First-principles data

Within harmonic transition-state theory on optB88-vdW//rev-vdW-DF2, the reaction Mo(N(CH3)2)4* → Mo(CH3NCH2)(N(CH3)2)3* + H* on Mo(110) precovered with 11.4 Si per nm² (1.75 nm² cell) (remark: the same calculation in rev-vdW-DF2 missed its lab check on clean surfaces' barriers; may be too fast, as any rise to the separated fragments isn't counted) is found to have a log10 of the reaction probability per gas-surface collision at 300 °C of 0.0. the decomposition of adsorbed Ru(acac)3 to adsorbed Ru(acac)2 and adsorbed acetylacetonate on the ruthenium (0001) surface precovered with 7.5 hydrogen atoms per square nanometer (1.59 nm² cell, acac: acetylacetonate) was studied in harmonic transition-state theory on rev-vdW-DF2 (remark: this method missed its lab check on clean surfaces' barriers; any barrier to entering the layer is left out; DFT didn't follow the whole path; may be too fast, as any rise to the separated fragments isn't counted), where its log10 of the unblocked reaction probability per gas-surface encounter at 300 °C (no blocking by the layer) equals 0.0.